Compound & System & Method & Remark & Result \\
\hline
clean β-Si$_{3}$N$_{4}$(10$\bar{1}$0) slab & Cl atom (in AlCl; bonded to Al) of reacted AlCl3 (split into AlCl (on N) and 2 × Cl (on Si)), adsorbed at a surface density of 0.76 × 10¹⁴ per cm² & r²SCAN on r²SCAN+rVV10 geometries & other products may be lower & initial-state Bader charge of Cl (no core hole) -0.79 e; QTAIM charge of Cl in the presence of the core hole, including the hole's charge 0.04 e; Bader electrons gained by the adsorbate upon core-hole creation (overestimates the charge transfer) 0.18 \\
α-cristobalite SiO2(101) with 4.9 single silanols per nm² & Cl atom (in ClSb; bonded to Sb; accepting an H bond from O) of the adsorbed product of the step O-SbCl2* + H → O-SbCl* + HCl (earlier: SbCl3 binds at O-H and loses Cl as HCl), coverage 0.61 per nm² & r²SCAN on r²SCAN+rVV10 geometries & the product may have lower forms; less sure, as electrons probably drifted into a level that the hole pulls down & QTAIM charge of Cl in the presence of the core hole, including the hole's charge 0.07 e; Bader electrons gained by the adsorbate upon core-hole creation (overestimates the charge transfer) 0.17 \\
(001)-oriented anatase TiO$_{2}$ after surface hydroxylation (4.7 × 10¹⁴ terminal OH groups/cm²) & Cl atom (bonded to Si; accepting an H bond from O) of intact adsorbed SiH2Cl2, adsorbed at a surface density of 0.78 × 10¹⁴ per cm² & r²SCAN on r²SCAN+rVV10 geometries & the real surface's full reconstruction is left out; partly dissociated, with a bond stretched by over 18% & initial-state Bader charge of Cl (no core hole) -0.75 e; QTAIM charge of Cl in the presence of the core hole, including the hole's charge 0.02 e; Bader electrons gained by the adsorbate upon core-hole creation (overestimates the charge transfer) 0.19 \\